indium ad-atom on a free-standing GaS sheet one layer thick was studied in r2SCAN+rVV10 (remark: not checked against measurements), where its binding energy of the free neutral atom to the sheet (positive if bound) equals 0.82 eV. an Nb atom at an interstitial site inside a suspended 2H-MoS₂ monolayer was studied in HSE06 hybrid DFT (remark: the same atoms are lower as another defect; not checked against measurements), where its binding energy of the free neutral atom to the sheet (positive if bound) equals 1.89 eV.